According to r2SCAN, Mn segregated to the (21-31) twin boundary of hcp Ru (one impurity atom per 0.93 nm²) (remark: not checked against measurements; the host has moments that may be an artifact) has a free-surface segregation energy from a substitutional site in bulk Ru (negative if bound) (solute at its most stable site on either fracture surface) of -1.24 eV.